Relaxed structures from a DFT study of these cases:
- GaCl3 adsorbed on a full inhibitor layer of (dimethylamino)trimethylsilane (bound by SiMe3(NMe2) + H* → SiC3H9* + C2H7N; 2.5 per nm²) on amorphous HfO2 with 6.7 OH per nm²
- the reaction GaCl3 → GaCl2* + Cl* at a full inhibitor layer of (dimethylamino)trimethylsilane (bound by SiMe3(NMe2) + H* → SiC3H9* + C2H7N; 2.5 per nm²) on amorphous HfO2 with 6.7 OH per nm²
- the reaction O-H* + GaCl3 → O-GaCl2* + HCl at a full inhibitor layer of (dimethylamino)trimethylsilane (bound by SiMe3(NMe2) + H* → SiC3H9* + C2H7N; 2.5 per nm²) on amorphous HfO2 with 6.7 OH per nm²
- the reaction O-[C3H9Si]* + GaCl3 → O-GaCl2* + [C3H9Si]Cl at a full inhibitor layer of (dimethylamino)trimethylsilane (bound by SiMe3(NMe2) + H* → SiC3H9* + C2H7N; 2.5 per nm²) on amorphous HfO2 with 6.7 OH per nm²
- GaCl3 adsorbed on a full inhibitor layer of (dimethylamino)trimethylsilane (bound by SiMe3(NMe2) + H* → SiC3H9* + C2H7N; 2.5 per nm²), less one molecule per cell, on amorphous HfO2 with 6.7 OH per nm²
- the reaction GaCl3 → GaCl2* + Cl* at a full inhibitor layer of (dimethylamino)trimethylsilane (bound by SiMe3(NMe2) + H* → SiC3H9* + C2H7N; 2.5 per nm²), less one molecule per cell, on amorphous HfO2 with 6.7 OH per nm²
- the reaction O-H* + GaCl3 → O-GaCl2* + HCl at a full inhibitor layer of (dimethylamino)trimethylsilane (bound by SiMe3(NMe2) + H* → SiC3H9* + C2H7N; 2.5 per nm²), less one molecule per cell, on amorphous HfO2 with 6.7 OH per nm²
- the reaction O-[C3H9Si]* + GaCl3 → O-GaCl2* + [C3H9Si]Cl at a full inhibitor layer of (dimethylamino)trimethylsilane (bound by SiMe3(NMe2) + H* → SiC3H9* + C2H7N; 2.5 per nm²), less one molecule per cell, on amorphous HfO2 with 6.7 OH per nm²

They can include metastable forms and reference structures, such as a clean host or a free molecule. Learned potentials proposed many of the starting structures, and made any amorphous part.

A slab (C6Cl3GaH30Hf28O63Si2), relaxed in r2SCAN+rVV10 with the first 49 atoms held:
133
Lattice="11.0452 0 0 -0.3012 10.8186 0 0 0 30" pbc="T T F"
H 3.936 6.808 6
O 4.147 7.473 6.655
H 0.503 1.544 7.021
H 2.618 3.776 7.005
O 1.034 0.885 7.479
O 1.971 3.436 7.627
H 6.892 8.544 7.691
O 1.544 9.102 7.87
O 9.528 8.735 8.066
Hf 3.057 7.979 8.209
H 4.377 10.627 8.22
O 2.018 6.307 8.3
O 4.565 9.685 8.312
O 6.901 8.257 8.61
Hf -0.088 9.996 8.559
O 10.165 4.413 8.75
Hf 2.333 1.742 8.914
O 4.261 1.958 8.916
Hf 1.026 4.792 8.981
H 6.879 6.044 8.958
O 9.872 0.572 9.287
O 6.962 5.309 9.578
O 7.571 2.533 9.751
Hf 8.725 8.243 9.782
O 1.72 0.124 9.932
Hf 5.617 9.168 10.042
O 1.548 3.061 10.13
Hf 8.717 4.309 10.109
O 3.958 7.954 10.117
Hf 5.618 2.347 10.356
O 9.403 6.454 10.389
O 10.53 9.066 10.431
O 5.564 0.263 10.567
Hf 8.797 1.012 10.78
O 7.66 9.826 10.836
O 0.983 5.385 10.872
O 5.046 4.194 10.951
O 6.887 7.56 10.973
O 9.74 2.813 11.216
Hf 6.206 5.764 11.69
O 1.466 8.172 11.661
Hf 0.733 10.249 11.7
Hf -0.152 6.857 11.828
Hf 0.517 3.438 11.92
O 7.726 4.499 11.956
O 4.279 2.079 12.061
O 6.846 1.814 12.203
Hf 3.387 7.977 12.179
O 5.192 9.052 12.168
O 9.99 0.178 12.243
O 4.185 6.128 12.349
O 1.011 1.503 12.351
Hf 5.168 0.295 12.644
O 10.283 5.046 12.603
O 2.797 10.188 12.569
Hf 7.395 8.709 12.739
Hf 4.022 3.96 12.795
O 9.416 8.111 12.789
O 2.052 4.056 13.152
O 6.765 6.892 13.465
O 6.716 10.465 13.489
Hf 7.455 3.15 13.598
O 5.781 4.311 13.629
O 0.457 9.915 13.729
O 0.375 6.878 13.929
Hf 10.791 1.081 13.983
O 8.848 1.764 14.225
O -0.059 3.167 14.217
O 3.003 8.096 14.243
O 4.495 0.033 14.563
Hf 10.219 5.156 14.589
O 3.823 2.79 14.691
O 8.267 4.718 14.814
Hf 10.155 8.613 14.753
O 7.956 8.767 14.832
Hf 2.252 10.073 14.763
H 5.749 4.946 14.983
O 1.567 1.249 15.074
O 6.481 1.796 15.076
Hf 1.854 3.374 15.109
Hf 7.925 0.177 15.152
O 3.214 5.209 15.187
O 9.628 10.545 15.347
Hf 7.442 6.722 15.353
Hf 1.902 6.816 15.378
O 9.467 6.847 15.624
O 0.751 5.033 15.831
Hf 4.683 1.555 15.885
O 5.852 5.422 15.888
O 0.999 8.642 15.861
O 3.391 0.016 16.7
O 6.618 7.762 16.905
H 6.506 9.301 16.907
O 6.595 10.328 16.901
Hf 4.206 4.915 16.97
O 2.691 3.336 17.131
O 2.896 6.638 17.211
O 5.251 3.036 17.303
H 2.737 0.168 17.391
H 0.335 1.413 17.423
Cl 8.484 1.964 17.536
H 6.203 3.112 17.466
H 6.065 7.291 17.54
H 2.927 7.217 17.977
C 0.824 1.474 18.396
Ga 7.818 0.047 18.461
H 0.262 4.698 18.509
H 1.301 0.506 18.58
Si 1.981 2.92 18.611
O 4.888 5.644 18.67
Cl 9.178 9.547 18.784
H 4.214 8.66 18.987
H 0.029 1.548 19.143
C 1.048 4.415 19.212
H 1.705 5.281 19.332
H 3.841 1.526 19.474
H 7.205 7.545 19.548
C 3.336 2.443 19.789
H 4.102 3.212 19.888
H 2.876 7.866 19.861
C 3.952 8.078 19.877
Cl 6.462 0.349 20.085
Si 4.987 6.52 20.063
H 0.586 4.212 20.181
C 6.767 6.967 20.365
H 7.372 6.065 20.489
H 4.119 8.74 20.73
H 2.912 2.26 20.781
H 3.291 5.222 21.347
H 6.87 7.565 21.273
C 4.328 5.531 21.5
H 4.923 4.632 21.674
H 4.363 6.132 22.412

A slab (C6H30Hf28O63Si2), relaxed in r2SCAN+rVV10 with the first 49 atoms held:
129
Lattice="11.0452 0 0 -0.3012 10.8186 0 0 0 30" pbc="T T F"
H 3.936 6.808 6
O 4.147 7.473 6.655
H 0.503 1.544 7.021
H 2.618 3.776 7.005
O 1.034 0.885 7.479
O 1.971 3.436 7.627
H 6.892 8.544 7.691
O 1.544 9.102 7.87
O 9.528 8.735 8.066
Hf 3.057 7.979 8.209
H 4.377 10.627 8.22
O 2.018 6.307 8.3
O 4.565 9.685 8.312
O 6.901 8.257 8.61
Hf -0.088 9.996 8.559
O 10.165 4.413 8.75
Hf 2.333 1.742 8.914
O 4.261 1.958 8.916
Hf 1.026 4.792 8.981
H 6.879 6.044 8.958
O 9.872 0.572 9.287
O 6.962 5.309 9.578
O 7.571 2.533 9.751
Hf 8.725 8.243 9.782
O 1.72 0.124 9.932
Hf 5.617 9.168 10.042
O 1.548 3.061 10.13
Hf 8.717 4.309 10.109
O 3.958 7.954 10.117
Hf 5.618 2.347 10.356
O 9.403 6.454 10.389
O 10.53 9.066 10.431
O 5.564 0.263 10.567
Hf 8.797 1.012 10.78
O 7.66 9.826 10.836
O 0.983 5.385 10.872
O 5.046 4.194 10.951
O 6.887 7.56 10.973
O 9.74 2.813 11.216
Hf 6.206 5.764 11.69
O 1.466 8.172 11.661
Hf 0.733 10.249 11.7
Hf -0.152 6.857 11.828
Hf 0.517 3.438 11.92
O 7.726 4.499 11.956
O 4.279 2.079 12.061
O 6.846 1.814 12.203
Hf 3.387 7.977 12.179
O 5.192 9.052 12.168
O 9.965 0.175 12.262
O 0.994 1.49 12.348
O 4.18 6.121 12.349
O 2.787 10.185 12.55
Hf 5.163 0.299 12.628
O 10.291 5.044 12.6
Hf 7.387 8.704 12.742
Hf 4.042 3.96 12.818
O 9.408 8.102 12.789
O 2.077 3.979 13.154
O 6.753 6.896 13.472
O 6.702 10.47 13.481
Hf 7.494 3.149 13.592
O 5.81 4.307 13.605
O 0.446 9.913 13.732
O 0.38 6.886 13.925
Hf 10.789 1.072 13.994
O -0.059 3.164 14.215
O 2.999 8.111 14.242
O 8.863 1.744 14.272
O 4.466 0.069 14.526
Hf 10.229 5.164 14.585
Hf 10.146 8.612 14.749
O 8.289 4.706 14.821
O 7.948 8.78 14.833
Hf 2.25 10.081 14.753
O 3.886 2.814 14.922
H 5.793 4.89 14.933
O 6.549 1.9 15.048
Hf 7.902 0.152 15.142
O 1.562 1.238 15.078
Hf 1.871 3.342 15.12
O 3.216 5.233 15.107
Hf 7.423 6.714 15.374
Hf 1.905 6.821 15.381
O 9.623 10.536 15.4
O 9.461 6.854 15.629
O 0.759 5.051 15.816
O 5.877 5.335 15.859
O 0.988 8.638 15.87
Hf 4.867 1.412 15.967
O 3.094 10.759 16.689
O 6.209 10.803 16.692
Hf 4.191 4.819 16.87
O 6.607 7.724 16.909
H 6.078 9.886 16.995
H 10.396 3.036 17.233
O 2.513 3.484 17.186
O 2.954 6.57 17.198
H 2.769 0.04 17.411
H 0.149 1.456 17.358
O 5.101 2.916 17.478
H 5.988 7.25 17.479
H 7.676 4.218 17.788
C -0.057 2.39 17.889
H 5.971 3.005 17.88
H 3.049 7.079 18.005
H 8.308 5.806 18.201
Si 1.506 3.223 18.488
O 5.018 5.599 18.527
C 7.837 4.91 18.621
H 0.643 5.533 18.62
H 10.356 2.144 18.748
H 2.546 1.101 19.302
H 8.57 4.453 19.292
C 1.115 4.843 19.321
Si 6.272 5.378 19.56
C 2.392 2.108 19.695
H 2.023 5.314 19.709
H 6.795 7.781 19.791
H 3.375 2.513 19.945
H 0.437 4.689 20.165
H 5.772 3.036 20.283
C 6.608 6.96 20.488
H 1.82 2.012 20.621
C 5.846 4.013 20.768
H 7.492 6.86 21.124
H 5.767 7.24 21.126
H 4.885 4.211 21.251
H 6.6 3.933 21.555

A slab (C6H30Hf28O63Si2), relaxed in r2SCAN+rVV10 with the first 49 atoms held:
129
Lattice="11.0452 0 0 -0.3012 10.8186 0 0 0 30" pbc="T T F"
H 3.936 6.808 6
O 4.147 7.473 6.655
H 0.503 1.544 7.021
H 2.618 3.776 7.005
O 1.034 0.885 7.479
O 1.971 3.436 7.627
H 6.892 8.544 7.691
O 1.544 9.102 7.87
O 9.528 8.735 8.066
Hf 3.057 7.979 8.209
H 4.377 10.627 8.22
O 2.018 6.307 8.3
O 4.565 9.685 8.312
O 6.901 8.257 8.61
Hf -0.088 9.996 8.559
O 10.165 4.413 8.75
Hf 2.333 1.742 8.914
O 4.261 1.958 8.916
Hf 1.026 4.792 8.981
H 6.879 6.044 8.958
O 9.872 0.572 9.287
O 6.962 5.309 9.578
O 7.571 2.533 9.751
Hf 8.725 8.243 9.782
O 1.72 0.124 9.932
Hf 5.617 9.168 10.042
O 1.548 3.061 10.13
Hf 8.717 4.309 10.109
O 3.958 7.954 10.117
Hf 5.618 2.347 10.356
O 9.403 6.454 10.389
O 10.53 9.066 10.431
O 5.564 0.263 10.567
Hf 8.797 1.012 10.78
O 7.66 9.826 10.836
O 0.983 5.385 10.872
O 5.046 4.194 10.951
O 6.887 7.56 10.973
O 9.74 2.813 11.216
Hf 6.206 5.764 11.69
O 1.466 8.172 11.661
Hf 0.733 10.249 11.7
Hf -0.152 6.857 11.828
Hf 0.517 3.438 11.92
O 7.726 4.499 11.956
O 4.279 2.079 12.061
O 6.846 1.814 12.203
Hf 3.387 7.977 12.179
O 5.192 9.052 12.168
O 9.964 0.176 12.263
O 0.995 1.49 12.348
O 4.181 6.121 12.351
Hf 5.16 0.299 12.627
O 10.292 5.044 12.602
O 2.785 10.187 12.55
Hf 7.386 8.705 12.741
Hf 4.043 3.957 12.822
O 9.409 8.103 12.791
O 2.074 3.988 13.153
O 6.753 6.897 13.473
O 6.7 10.471 13.481
Hf 7.494 3.151 13.591
O 5.812 4.311 13.605
O 0.446 9.914 13.732
O 0.381 6.886 13.925
Hf 10.787 1.071 13.994
O -0.059 3.162 14.214
O 3 8.112 14.243
O 8.862 1.743 14.272
O 4.467 0.066 14.527
Hf 10.231 5.163 14.587
Hf 10.146 8.614 14.749
O 8.291 4.706 14.823
O 7.948 8.782 14.832
Hf 2.249 10.083 14.756
O 3.882 2.805 14.888
H 5.796 4.889 14.94
O 6.548 1.903 15.046
Hf 7.899 0.153 15.141
O 1.559 1.236 15.08
Hf 1.872 3.339 15.115
O 3.222 5.234 15.113
Hf 7.424 6.715 15.376
Hf 1.905 6.822 15.38
O 9.622 10.536 15.402
O 9.463 6.855 15.63
O 0.764 5.048 15.815
O 5.88 5.335 15.865
O 0.99 8.64 15.87
Hf 4.863 1.42 15.958
O 3.095 10.769 16.689
O 6.204 10.812 16.691
Hf 4.189 4.834 16.877
O 6.614 7.724 16.912
H 6.069 9.898 16.999
O 2.533 3.462 17.175
O 2.938 6.573 17.205
H 0.044 1.578 17.311
H 10.396 3.217 17.339
H 2.779 0.056 17.417
O 5.12 2.937 17.461
H 6.008 7.248 17.495
H 6.017 3.051 17.791
C 10.967 2.483 17.915
H 7.75 4.243 18.001
H 3.04 7.085 18.009
H 8.231 5.909 18.301
Si 1.563 3.163 18.498
O 5.009 5.625 18.527
H 10.36 2.212 18.784
C 7.826 5.011 18.779
H 0.826 5.495 18.822
H 2.207 0.869 19.259
C 1.321 4.747 19.446
H 8.573 4.67 19.501
C 2.411 1.894 19.579
H 3.493 2.042 19.58
Si 6.198 5.408 19.634
H 2.276 5.161 19.783
H 6.672 7.813 19.942
H 5.696 3.044 20.252
H 0.703 4.575 20.331
H 2.063 1.972 20.613
C 6.412 6.984 20.607
C 5.734 4.002 20.777
H 5.493 7.251 21.134
H 4.748 4.171 21.218
H 7.208 6.894 21.351
H 6.45 3.902 21.597

A slab (C6Cl3GaH30Hf28O63Si2), relaxed in r2SCAN+rVV10 with the first 49 atoms held:
133
Lattice="11.0452 0 0 -0.3012 10.8186 0 0 0 30" pbc="T T F"
H 3.936 6.808 6
O 4.147 7.473 6.655
H 0.503 1.544 7.021
H 2.618 3.776 7.005
O 1.034 0.885 7.479
O 1.971 3.436 7.627
H 6.892 8.544 7.691
O 1.544 9.102 7.87
O 9.528 8.735 8.066
Hf 3.057 7.979 8.209
H 4.377 10.627 8.22
O 2.018 6.307 8.3
O 4.565 9.685 8.312
O 6.901 8.257 8.61
Hf -0.088 9.996 8.559
O 10.165 4.413 8.75
Hf 2.333 1.742 8.914
O 4.261 1.958 8.916
Hf 1.026 4.792 8.981
H 6.879 6.044 8.958
O 9.872 0.572 9.287
O 6.962 5.309 9.578
O 7.571 2.533 9.751
Hf 8.725 8.243 9.782
O 1.72 0.124 9.932
Hf 5.617 9.168 10.042
O 1.548 3.061 10.13
Hf 8.717 4.309 10.109
O 3.958 7.954 10.117
Hf 5.618 2.347 10.356
O 9.403 6.454 10.389
O 10.53 9.066 10.431
O 5.564 0.263 10.567
Hf 8.797 1.012 10.78
O 7.66 9.826 10.836
O 0.983 5.385 10.872
O 5.046 4.194 10.951
O 6.887 7.56 10.973
O 9.74 2.813 11.216
Hf 6.206 5.764 11.69
O 1.466 8.172 11.661
Hf 0.733 10.249 11.7
Hf -0.152 6.857 11.828
Hf 0.517 3.438 11.92
O 7.726 4.499 11.956
O 4.279 2.079 12.061
O 6.846 1.814 12.203
Hf 3.387 7.977 12.179
O 5.192 9.052 12.168
O 9.97 0.181 12.253
O 0.995 1.498 12.357
O 4.19 6.129 12.357
O 2.772 10.175 12.536
Hf 5.182 0.308 12.631
O 10.294 5.045 12.608
Hf 7.394 8.717 12.747
Hf 4.033 3.944 12.83
O 9.406 8.111 12.821
O 2.063 4.008 13.169
O 6.795 6.882 13.463
O 6.72 10.47 13.493
Hf 7.493 3.152 13.575
O 5.812 4.331 13.599
O 0.434 9.912 13.734
O 0.395 6.873 13.935
Hf 10.778 1.078 13.997
O 8.857 1.766 14.25
O -0.052 3.17 14.24
O 3.005 8.11 14.249
O 4.429 0.083 14.489
Hf 10.267 5.157 14.598
Hf 2.238 10.083 14.745
O 3.866 2.781 14.805
O 8.301 4.736 14.804
Hf 10.155 8.618 14.775
H 5.799 4.924 14.868
O 7.902 8.748 14.901
O 6.501 1.892 14.972
O 1.54 1.244 15.091
Hf 1.892 3.332 15.138
O 3.251 5.229 15.135
Hf 7.876 0.2 15.178
Hf 7.462 6.69 15.33
Hf 1.93 6.821 15.401
O 9.595 10.53 15.373
O 9.477 6.847 15.644
O 0.797 5.047 15.845
O 5.899 5.384 15.806
Hf 4.836 1.417 15.934
O 0.985 8.631 15.874
O 6.062 10.688 16.572
O 3.082 10.771 16.643
Hf 4.255 4.881 16.88
O 6.492 7.635 17.016
O 2.689 3.44 17.179
O 3.031 6.629 17.207
O 5.245 2.997 17.344
Cl 8.4 1.888 17.507
H 6.192 3.071 17.52
H 2.642 10.649 17.487
H 6 6.965 17.565
H 0.239 1.751 17.716
Ga 6.133 9.319 17.744
H 8.065 4.78 17.859
H 3.213 7.244 17.93
H 10.759 3.423 17.969
H 8.364 0.768 18.253
C 0.289 2.602 18.402
O 5.258 5.688 18.453
H 8.421 6.362 18.573
Si 2.04 3.109 18.688
C 8.074 5.349 18.795
Cl 4.412 9.082 19.047
Cl 7.956 9.768 18.963
H 2.555 0.749 19.297
H 4.035 1.722 19.31
H 10.837 2.302 19.327
H 1.505 5.453 19.252
H 8.825 4.883 19.439
C 2.969 1.73 19.541
Si 6.385 5.361 19.617
C 2.111 4.668 19.711
H 6.24 2.854 19.782
H 3.121 5.062 19.847
C 6.062 3.71 20.433
H 2.875 1.84 20.625
H 6.608 7.658 20.564
H 1.704 4.465 20.706
H 5.033 3.641 20.794
C 6.338 6.67 20.94
H 6.719 3.605 21.302
H 5.341 6.749 21.381
H 7.039 6.417 21.741

A slab (C6Cl2GaH29Hf28O63Si2), relaxed in r2SCAN+rVV10 with the first 49 atoms held:
131
Lattice="11.0452 0 0 -0.3012 10.8186 0 0 0 30" pbc="T T F"
H 3.936 6.808 6
O 4.147 7.473 6.655
H 0.503 1.544 7.021
H 2.618 3.776 7.005
O 1.034 0.885 7.479
O 1.971 3.436 7.627
H 6.892 8.544 7.691
O 1.544 9.102 7.87
O 9.528 8.735 8.066
Hf 3.057 7.979 8.209
H 4.377 10.627 8.22
O 2.018 6.307 8.3
O 4.565 9.685 8.312
O 6.901 8.257 8.61
Hf -0.088 9.996 8.559
O 10.165 4.413 8.75
Hf 2.333 1.742 8.914
O 4.261 1.958 8.916
Hf 1.026 4.792 8.981
H 6.879 6.044 8.958
O 9.872 0.572 9.287
O 6.962 5.309 9.578
O 7.571 2.533 9.751
Hf 8.725 8.243 9.782
O 1.72 0.124 9.932
Hf 5.617 9.168 10.042
O 1.548 3.061 10.13
Hf 8.717 4.309 10.109
O 3.958 7.954 10.117
Hf 5.618 2.347 10.356
O 9.403 6.454 10.389
O 10.53 9.066 10.431
O 5.564 0.263 10.567
Hf 8.797 1.012 10.78
O 7.66 9.826 10.836
O 0.983 5.385 10.872
O 5.046 4.194 10.951
O 6.887 7.56 10.973
O 9.74 2.813 11.216
Hf 6.206 5.764 11.69
O 1.466 8.172 11.661
Hf 0.733 10.249 11.7
Hf -0.152 6.857 11.828
Hf 0.517 3.438 11.92
O 7.726 4.499 11.956
O 4.279 2.079 12.061
O 6.846 1.814 12.203
Hf 3.387 7.977 12.179
O 5.192 9.052 12.168
O 9.958 0.18 12.26
O 0.99 1.49 12.343
O 4.191 6.126 12.356
O 2.782 10.179 12.537
Hf 5.166 0.303 12.627
O 10.292 5.046 12.6
Hf 7.393 8.71 12.745
Hf 4.043 3.953 12.828
O 9.401 8.111 12.817
O 2.078 3.982 13.155
O 6.781 6.879 13.466
O 6.711 10.469 13.485
Hf 7.495 3.147 13.583
O 5.816 4.319 13.603
O 0.44 9.907 13.731
O 0.383 6.881 13.93
Hf 10.783 1.074 13.989
O -0.053 3.169 14.214
O 3.002 8.114 14.245
O 8.866 1.768 14.284
O 4.44 0.101 14.499
Hf 10.253 5.163 14.587
O 8.289 4.737 14.8
Hf 10.153 8.616 14.78
Hf 2.243 10.087 14.753
O 3.89 2.81 14.907
H 5.792 4.9 14.906
O 7.895 8.749 14.894
O 6.537 1.906 15.015
O 1.559 1.236 15.062
Hf 1.884 3.329 15.125
O 3.233 5.234 15.106
Hf 7.886 0.175 15.153
Hf 7.441 6.677 15.335
Hf 1.921 6.822 15.395
O 9.604 10.531 15.365
O 9.459 6.845 15.639
O 0.78 5.056 15.818
O 5.883 5.353 15.837
O 0.983 8.633 15.871
Hf 4.878 1.391 15.974
O 6.173 10.771 16.64
O 3.108 10.75 16.657
Hf 4.198 4.819 16.864
O 6.465 7.645 16.992
O 2.546 3.469 17.177
O 2.993 6.587 17.204
H 0.045 1.601 17.262
H 10.404 3.247 17.343
O 5.143 2.933 17.442
H 5.923 7.018 17.529
H 2.777 10.534 17.532
H 6.029 3.031 17.807
H 7.776 4.162 17.842
Ga 6.352 9.358 17.79
C 10.973 2.49 17.89
H 3.17 7.153 17.963
H 8.337 5.769 18.295
Si 1.578 3.122 18.499
O 5.137 5.643 18.458
H 10.366 2.186 18.749
C 7.884 4.851 18.687
Cl 8.32 9.659 18.665
H 0.881 5.456 18.9
H 2.133 0.792 19.14
Cl 4.638 9.223 19.121
H 8.617 4.413 19.371
C 2.395 1.785 19.513
H 3.483 1.875 19.509
C 1.381 4.685 19.49
Si 6.277 5.251 19.585
H 2.347 5.082 19.813
H 5.662 2.846 20.034
H 7.039 7.531 20.242
H 0.786 4.502 20.388
H 2.063 1.829 20.553
C 5.711 3.781 20.595
C 6.59 6.671 20.743
H 4.716 3.965 21.008
H 5.668 7.01 21.219
H 6.388 3.623 21.438
H 7.28 6.359 21.531

A slab (C6Cl3GaH30Hf28O63Si2), relaxed in r2SCAN+rVV10 with the first 49 atoms held:
133
Lattice="11.0452 0 0 -0.3012 10.8186 0 0 0 30" pbc="T T F"
H 3.936 6.808 6
O 4.147 7.473 6.655
H 0.503 1.544 7.021
H 2.618 3.776 7.005
O 1.034 0.885 7.479
O 1.971 3.436 7.627
H 6.892 8.544 7.691
O 1.544 9.102 7.87
O 9.528 8.735 8.066
Hf 3.057 7.979 8.209
H 4.377 10.627 8.22
O 2.018 6.307 8.3
O 4.565 9.685 8.312
O 6.901 8.257 8.61
Hf -0.088 9.996 8.559
O 10.165 4.413 8.75
Hf 2.333 1.742 8.914
O 4.261 1.958 8.916
Hf 1.026 4.792 8.981
H 6.879 6.044 8.958
O 9.872 0.572 9.287
O 6.962 5.309 9.578
O 7.571 2.533 9.751
Hf 8.725 8.243 9.782
O 1.72 0.124 9.932
Hf 5.617 9.168 10.042
O 1.548 3.061 10.13
Hf 8.717 4.309 10.109
O 3.958 7.954 10.117
Hf 5.618 2.347 10.356
O 9.403 6.454 10.389
O 10.53 9.066 10.431
O 5.564 0.263 10.567
Hf 8.797 1.012 10.78
O 7.66 9.826 10.836
O 0.983 5.385 10.872
O 5.046 4.194 10.951
O 6.887 7.56 10.973
O 9.74 2.813 11.216
Hf 6.206 5.764 11.69
O 1.466 8.172 11.661
Hf 0.733 10.249 11.7
Hf -0.152 6.857 11.828
Hf 0.517 3.438 11.92
O 7.726 4.499 11.956
O 4.279 2.079 12.061
O 6.846 1.814 12.203
Hf 3.387 7.977 12.179
O 5.192 9.052 12.168
O 9.984 0.182 12.24
O 4.184 6.13 12.347
O 1.005 1.503 12.353
O 10.289 5.049 12.605
O 2.77 10.176 12.561
Hf 5.218 0.312 12.655
Hf 4.014 3.955 12.791
O 9.403 8.108 12.82
Hf 7.391 8.721 12.768
O 2.046 4.045 13.156
O 6.775 6.886 13.472
Hf 7.459 3.147 13.585
O 5.784 4.326 13.585
O 6.725 10.458 13.553
O 0.428 9.9 13.726
O 0.388 6.873 13.939
Hf 10.782 1.074 13.98
O 8.845 1.761 14.227
O -0.065 3.167 14.225
O 3.01 8.092 14.256
O 4.461 0.002 14.528
Hf 10.247 5.153 14.593
O 3.823 2.785 14.714
Hf 2.221 10.07 14.742
O 8.28 4.729 14.789
Hf 10.144 8.597 14.773
O 6.417 1.841 14.928
H 5.752 4.913 14.874
O 7.928 8.721 14.923
O 1.55 1.242 15.065
Hf 1.854 3.354 15.113
O 3.226 5.21 15.159
Hf 7.949 0.247 15.253
Hf 7.457 6.66 15.338
O 9.625 10.532 15.348
Hf 1.922 6.816 15.406
O 9.475 6.82 15.647
O 0.776 5.042 15.843
O 5.864 5.358 15.808
Hf 4.717 1.514 15.874
O 0.988 8.628 15.871
H 5.34 9.787 15.862
O 5.94 10.278 16.453
O 3.073 10.796 16.646
Hf 4.237 4.866 16.91
O 6.479 7.514 17.035
O 2.69 3.362 17.124
O 3.02 6.627 17.219
O 5.235 2.984 17.309
H 0.168 1.577 17.431
Cl 8.06 1.559 17.413
H 6.199 2.961 17.451
H 2.563 10.8 17.461
H 10.621 3.24 17.589
H 5.991 6.84 17.583
H 7.99 4.487 17.91
Ga 6.372 9.153 17.925
H 3.171 7.222 17.963
C 0.154 2.456 18.083
Si 1.857 3.012 18.548
O 5.218 5.64 18.492
H 8.386 6.108 18.531
C 8.014 5.117 18.806
Cl 8.304 9.354 18.815
H 10.631 2.165 18.97
H 1.257 5.36 19.031
Cl 4.622 9.154 19.187
H 2.329 0.67 19.281
H 3.817 1.635 19.293
C 2.744 1.66 19.489
H 8.754 4.671 19.477
C 1.811 4.579 19.556
Si 6.342 5.225 19.647
H 6.051 2.737 19.781
H 2.806 4.969 19.791
C 5.901 3.593 20.44
H 1.308 4.389 20.508
H 2.62 1.817 20.564
H 6.744 7.492 20.61
H 4.86 3.582 20.776
C 6.385 6.528 20.975
H 6.527 3.44 21.323
H 5.395 6.687 21.409
H 7.056 6.213 21.779
